Simulation summary

alpha-Al2O3 (R-3c), Co on Al's site, charge -2, spin 1, about C3 symmetry, nucleus: Al with 6 O at 1.77 to 2.02 Å, 3.18 Å from the atom with the most spin, mean of 3 alike / r²SCAN on HSE06 geometries / ²⁷Al CQ -6.02 MHz / spin density integrated over the atom's Voronoi cell 0.000 electrons
wurtzite AlN (P63mc), Zr on Al's site next to Zr on Al's site, charge +1, spin 1/2, about Cs symmetry, nucleus: Al with 4 N at 1.86 to 1.91 Å, 3.11 Å from the atom with the most spin / HSE06 / ²⁷Al CQ -3.41 MHz / EFG asymmetry (Vxx − Vyy)/Vzz 0.51 / spin density integrated over the atom's Voronoi cell 0.058 electrons / Np↑ − Np↓ in the atom's PAW sphere 0.004 electrons / atomic d spin population ρd (PAW sphere) 0.007 electrons